the Langmuir–Hinshelwood step cyclo[C(CCHO)CCHCHCH](a) + O(a) → cyclo[C(CCO)CCHCHCH](a) + OH(a) over Rh(211) was studied in rev-vdW-DF2, where its r(C···H) of the scissile bond in the transition structure equals 1.44 Å, its forming H-O bond distance at the TS equals 1.18 Å, its rigid-slab imaginary frequency at the first-order saddle point, given as a positive number equals 1370 1/cm, its q_ads(TS), net Bader charge equals -1.43 e and its ZPE difference between transition state and initial state equals -0.16 eV.
Within rev-vdW-DF2, the surface reaction CH₃CH(CH₃)CH₃_ads → CH₃CH(CH₂)CH₃_ads + H_ads on IrAl(110), Al/Ir termination is found to have a r(C···H) of the scissile bond in the transition structure of 1.53 Å, a rigid-slab imaginary frequency at the first-order saddle point, given as a positive number of 764 1/cm, a q_ads(TS), net Bader charge of -0.05 e and a ZPE difference between transition state and initial state of -0.08 eV.
Within rev-vdW-DF2, the reaction cyclo[C(CHC)CHCHCHCHCH]* + O* → cyclo[C(CHC)CHCCHCHCH]* + OH* on Ru(0001) is found to have a r(C···H) of the scissile bond in the transition structure of 1.56 Å, a forming H-O bond distance at the TS of 1.18 Å, a rigid-slab imaginary frequency at the first-order saddle point, given as a positive number of 1262 1/cm, a q_ads(TS), net Bader charge of -1.68 e and a ZPE difference between transition state and initial state of -0.17 eV.
Within rev-vdW-DF2, the surface reaction CHNC(CH₃)NCH_ads → CHNC(CH₃)NC_ads + H_ads on CoAl(110), Al/Co termination is found to have a r(C···H) of the scissile bond in the transition structure of 1.50 Å, a rigid-slab imaginary frequency at the first-order saddle point, given as a positive number of 594 1/cm, a q_ads(TS), net Bader charge of -1.69 e and a ZPE difference between transition state and initial state of -0.13 eV.
the surface reaction CH₂NC(CH₃)NC(ads) + O(ads) → CHNC(CH₃)NC(ads) + OH(ads) on Co(0001) was studied in rev-vdW-DF2, where its r(C···H) of the scissile bond in the transition structure equals 1.46 Å, its forming H-O bond distance at the TS equals 1.25 Å, its rigid-slab imaginary frequency at the first-order saddle point, given as a positive number equals 1499 1/cm, its q_ads(TS), net Bader charge equals -1.73 e and its ZPE difference between transition state and initial state equals -0.13 eV.
the reaction CH2CCH2* → CH2CCH* + H* on Al/Rh-terminated RhAl(110) was studied in rev-vdW-DF2, where its r(C···H) of the scissile bond in the transition structure equals 1.62 Å, its rigid-slab imaginary frequency at the first-order saddle point, given as a positive number equals 773 1/cm, its q_ads(TS), net Bader charge equals -0.73 e and its ZPE difference between transition state and initial state equals -0.16 eV.
the reaction cyclo[CH2CHCHCHCHCH]* → C6H6* + H* on Si-terminated tetragonal WSi2(112) was studied in rev-vdW-DF2, where its r(C···H) of the scissile bond in the transition structure equals 1.55 Å, its rigid-slab imaginary frequency at the first-order saddle point, given as a positive number equals 739 1/cm, its q_ads(TS), net Bader charge equals -0.55 e and its ZPE difference between transition state and initial state equals -0.17 eV.
the reaction CH2CHCH2* + O* → CH2CHCH* + OH* on Ni(111) was studied in rev-vdW-DF2, where its r(C···H) of the scissile bond in the transition structure equals 1.44 Å, its forming H-O bond distance at the TS equals 1.28 Å, its rigid-slab imaginary frequency at the first-order saddle point, given as a positive number equals 1570 1/cm, its q_ads(TS), net Bader charge equals -1.16 e and its ZPE difference between transition state and initial state equals -0.14 eV.
Within rev-vdW-DF2, the reaction Ir(cod)* → Ir(cyclo[CCH2CH2CHCHCH2CH2CH])* + H* on Si-terminated IrSi(011) (axes b < a < c) (cod: 1,5-cyclooctadiene) is found to have a r(C···H) of the scissile bond in the transition structure of 1.40 Å, a rigid-slab imaginary frequency at the first-order saddle point, given as a positive number of 751 1/cm, a q_ads(TS), net Bader charge of -0.79 e and a ZPE difference between transition state and initial state of -0.17 eV.
Within rev-vdW-DF2, *CH₂CHCH₂ → *CH₂CCH₂ + *H over Mo(111) is found to have a r(C···H) of the scissile bond in the transition structure of 1.71 Å, a rigid-slab imaginary frequency at the first-order saddle point, given as a positive number of 212 1/cm, a q_ads(TS), net Bader charge of -1.10 e and a ZPE difference between transition state and initial state of -0.17 eV.
CH₂OH* → CHOH* + H* on the Mo/N-terminated β-Mo₂N(001) surface was studied in rev-vdW-DF2 (remark: the program warned about an electronic state), where its r(C···H) of the scissile bond in the transition structure equals 1.69 Å, its rigid-slab imaginary frequency at the first-order saddle point, given as a positive number equals 760 1/cm, its q_ads(TS), net Bader charge equals -0.74 e and its ZPE difference between transition state and initial state equals -0.15 eV.
surface decomposition of HCO* to CO* + H* on the Al termination of Al₃Ta(110) was studied in rev-vdW-DF2, where its r(C···H) of the scissile bond in the transition structure equals 1.61 Å, its rigid-slab imaginary frequency at the first-order saddle point, given as a positive number equals 904 1/cm, its q_ads(TS), net Bader charge equals -1.96 e and its ZPE difference between transition state and initial state equals -0.14 eV.